Calculated properties

gaseous MoCl(PMe3)2, name: chlorobis(trimethylphosphine)molybdenum by ωB97X-D3(BJ) -> vibrational zero-point energy 6.314 eV
CsCl-type RuAl(110) with one surface Al vacancy per cell, periodic surface cell of 101 Å² by PBEsol + Boltzmann transport (remark: the same calculation in r2SCAN missed its lab check on pure metals) -> drift-momentum loss fraction 1 − p on electron scattering (specular = 0) 0.739, resistivity size-effect coefficient per surface, Δρ × t, thick-film limit, average over current directions 8.03 μΩ cm nm, one surface's contribution to (ρ − ρ_0)d in a thick film with current along [001] 3.99 μΩ cm nm, one surface's contribution to (ρ − ρ_0)d in a thick film with current along [1-10] 12.09 μΩ cm nm, diffuse scattering cross section per defect 32.2 Å², surface-defect resistivity increase times thickness, referred to the clean surface, per 1 nm⁻² of defects 3.50 μΩ cm nm
BPSG dielectric containing three boron and two phosphorus atoms per 14 silicon atoms (represented by Si₂₈B₆P₄O₇₅), reaction B-O + H2 → B-H + H-O of one molecule with one B-O bond, via the lowest-energy TS located among the bonds studied by r²SCAN on r²SCAN+rVV10 geometries (remark: barely checked against measurements; the glass is a bond-switching model; probably about 0.2 eV too low, to judge by coupled cluster on molecules; the attacked bond doesn't fully break) -> energy barrier relative to the most stable pre-reaction complex at the bond 0.71 eV
Al(C₂H₅)₂Cl(a) → Al(C₂H₅)₂(a) + Cl(a) on CoAl(110)-Al/Co by RPBE//rev-vdW-DF2 (remark: this method puts whole depositions too far uphill) -> reaction energy at infinite separation of the adsorbed species -0.27 eV
hexagonal beryllium monoxide [#186], 1/3[-12-10](10-10) slip, slip between atomic layers 1.55 Å apart, 2% in-plane biaxial compression by HSE06 on r²SCAN geometries (remark: not checked against measurements) -> unstable stacking-fault energy, relaxed only along the normal 2624 mJ/m²
amorphous indium gallium zinc oxide with an atomic ratio of In:Ga:Zn = 2:1:3, Zn atom (neighbours O at 1.89, 1.92, 2.02 and 2.16 Å; nearest metal Zn at 2.66 Å; 2.46 Å from the defect) at an O vacancy (charge +1; the missing O was bonded to 1 In and 2 Zn; nearest metals In at 1.4 Å, Zn at 2.5 Å, Zn at 2.8 Å, In at 3.0 Å and Zn at 3.2 Å) by r²SCAN (remark: a learned potential made the glass; this form is never the stable one in HSE06) -> s contribution to the local spin moment in the PAW sphere -0.002 electrons, p-projected spin density integrated over the atomic PAW sphere 0.000 electrons, on-site d spin population (PAW sphere) 0.007 electrons
CH₃-functionalized a-SiO₂ with 4.1 Si-CH₃ sites per nm², C atom (in a molecule with no bond to the surface; bonded to 2 H, C and Si) of intact adsorbed (3-aminopropyl)triethoxysilane, surface concentration Γ = 0.69 nm⁻² by r²SCAN ΔSCF on r²SCAN+rVV10 geometries (remark: its lab check passed, but had no case like this; one small patch, and a learned potential made the glass) -> C 1s binding energy (referenced to the vacuum level of the adsorbate-free surface, calibrated to one measured line) 288.81 eV
a free-standing (100) film of 6 cation layers cut from antipolar orthorhombic (Pbca) HfO2, indexed on a 10.0 × 5.2 × 5.0 Å cell, with 2 HF taken up on each face per 26 Å² cell by HSE06 on r²SCAN+rVV10 geometries (remark: this method missed its lab check; sensitive to the arrangement of H; the k-mesh can miss a band edge) -> ionization energy from the bulk VBM averaged over both surfaces 8.96 eV
gas-phase reaction PdI → Pd + I by r²SCAN-D4//PBE0-D3(BJ) (remark: not checked against measurements) -> bond dissociation energy at 298 K (as an enthalpy) 224.9 kJ mol⁻¹
gas-phase abstraction reaction of In(CH₃)₃ with CH₃ to give In(CH₂)(CH₃)₂ and CH₄ by ωB97X-D3(BJ) -> first product's Hirshfeld charge on indium 0.58 e, C-H distance (new bond, second product) 1.10 angstrom, BO_Mayer(C–H) of the new bond in product 2 1.00, Hirshfeld charge on C in the second product -0.17 e
anatase phase of TiO₂, (101) thin film, -1% in-plane biaxial strain, C2/m, in the ideal anatase cell setting by r²SCAN+rVV10 (remark: this method missed its lab check; r2SCAN+rVV10 missed a lab check of how strain shifts anatase's soft mode) -> soft-mode frequency along the a axis 226 cm^-1, soft phonon frequency for polarization along b 261 cm^-1, soft-mode frequency (E ∥ c) 348 cm^-1, proportion of the ionic dielectric response along a arising from the soft phonon 0.84, soft-mode fraction of the ionic dielectric constant along b 0.75, fraction of the c-axis ionic permittivity due to the soft mode 0.99
the aqueous oxidation of the Si-H bond of Si(OSiH3)3-H (a cluster model of silicon's native oxide) by H2O2 with HF, 3 further explicit waters, etchant at 1 mol/L, its parts already together, multistep oxidation by B3LYP-D4/C-PCM (remark: this method missed its lab check) -> rise in G at 25 °C evaluated between the same two points as the ωB97M-V barrier 105.6 kJ mol⁻¹
gas-phase reaction SnH2(PMe3) → SnH2 + PMe3 by a collision-limit estimate on ωB97M(2)//PBE0-D3(BJ) (remark: not checked against measurements) -> upper limit of log10 k∞ (k∞ in s⁻¹) at 200 °C 4.2, upper limit of log10 k∞ (k∞ in s⁻¹) at 300 °C 6.4, upper limit of log10 k∞ (k∞ in s⁻¹) at 400 °C 7.9
wurtzite-type GaN with yttrium substituted on 50% of the cation sites, zero pressure, single Ga₂₄Y₂₄N₄₈ SQS realization, uniform (no nucleation or domain walls) switching through the layered hexagonal structure by r²SCAN (remark: not checked against measurements) -> energy barrier to polarisation reversal, ΔE_b 149.4 meV per formula unit, energy of the switched state referenced to the as-built state, dopants staying on the same sites 12.8 meV per formula unit
amorphous Ta₂O₅ surface with OH at an areal density of 4.7 nm⁻², surface O atom (bonded to 3 Ta; 2.8 Å below the surface's top heavy atom) by r²SCAN+rVV10 (remark: one small patch, and a learned potential made the glass; the surface is metastable, as it has a lower form) -> shortest O-Ta bond distance 2.05 angstrom, longest O–Ta bond 2.17 angstrom
the gas-phase dissociative ionization e⁻ + GeH2Cl2 → GeH2Cl + Cl⁺ + 2 e⁻ by CCSD(T)//ωB97X-D3(BJ) (remark: not checked against measurements) -> thermochemical reaction threshold ΔE(0 K) 16.99 eV
the gas-phase reaction CH3NCNCH3 → CH3NC + CH3N by r²SCAN+rVV10//PBE0-D3(BJ) (remark: not checked against measurements) -> molar reaction enthalpy at 298 K 335.2 kJ mol⁻¹
bare Ru(0001), reaction TiCl4 → TiCl3* + Cl* at a full inhibitor layer of aniline (bound by aniline → C6H6N* + ½ H2; 1.9 per nm²), 1.57 nm² cell, gas at 10 Pa by transition-state theory on rev-vdW-DF2//r²SCAN+rVV10 (remark: not checked against measurements; the product can fall back, so it assumes a further step that takes 1 s; with estimated vibrations) -> lg(r_net / s⁻¹) per site, competing pathways excluded, T = 150 °C 1.5, lg(r_net / s⁻¹) per site, competing pathways excluded, T = 250 °C 1.4, lg(r_net / s⁻¹) per site, competing pathways excluded, T = 350 °C 1.3
short-circuited SrRuO₃/PbTiO₃/SrRuO₃ (001) capacitor with a tetragonal P4mm film and RuO₂-terminated electrodes, 21 cation planes thick, ending in PbO, cubic perovskite SrRuO3 strained to fit the film, abrupt single-domain model, planes counted from the interface that the polarization points away from by r²SCAN+rVV10 (remark: not checked against measurements) -> electronic density of states D(E_F) in cation layer 19 0.0031 per eV per cation, electronic density of states D(E_F) in cation layer 20 0.031 per eV per cation, electronic density of states D(E_F) in cation layer 21 0.11 per eV per cation
amorphous indium gallium zinc oxide with an atomic ratio of In:Ga:Zn = 3:1:1, O atom (bonded to 3 In and 1 Zn at 2.00 to 2.45 Å), defect-free, melt-quenched sample 1 by HSE06 on r²SCAN geometries (remark: such values missed their lab check; a learned potential made the glass) -> ¹⁷O quadrupole coupling constant (C_Q) 2.52 MHz
atomic N adsorbed on a free monolayer of MoS2, coverage 0.72 per nm² by RPBE-D3//r²SCAN+rVV10 (remark: not checked against measurements) -> adsorption energy (negative if bound) -1.42 eV, adsorption energy referenced to half a gas-phase N₂ molecule 3.64 eV
second transition state in the aqueous cleavage of the Si-H bond of SiH(SiH3)2-H (a cluster model of silicon) by HF2⁻, 1 further explicit water, etchant at 1 mol/L, associative path; at this point: Si-F forms, Si-H breaks and H transfer by B3LYP-D4/C-PCM -> r(Si–H_leaving) 1.592 angstrom, abs(ν_imag) 166 cm^-1
the gas-phase ligand exchange SiHCl3 + SiH(CH3)3 → SiH2Cl2 + SiCl(CH3)3 by r²SCAN-D4//ωB97X-D3(BJ) (remark: not checked against measurements) -> ΔH of reaction at 298 K -19.9 kJ mol⁻¹
amorphous-phase InGaZnO₄, Zn atom (bonded to 4 O and 1 H; to 5 O without the defect; 1.68 Å from the defect) at interstitial H (charge -1; as H on metal; nearest metals Zn at 1.6 Å, Zn at 1.7 Å, In at 3.2 Å, In at 3.2 Å and Ga at 3.3 Å) by r²SCAN (remark: such values missed their lab check; a learned potential made the glass; usually not the lowest form at this charge) -> ⁶⁷Zn quadrupolar coupling constant C_Q 17.4 MHz, asymmetry parameter η of the electric field gradient tensor 0.64